We ran r2SCAN on HSE06 geometries on an Ir_{Sn} center in rutile stannic oxide [P4_2/mnm, No. 136] (charge +1, spin 1, about D2h symmetry, nucleus: Sn with 6 O at 2.06 to 2.07 Å, 4.77 Å from the atom with the most spin, mean of 4 alike) (remark: the isotropic part lacks core polarization) and found that its isotropic ¹¹⁹Sn hyperfine coupling a is 2.80 MHz and its axial ¹¹⁹Sn hyperfine coupling b (A∥ = a + 2b) is -0.23 MHz.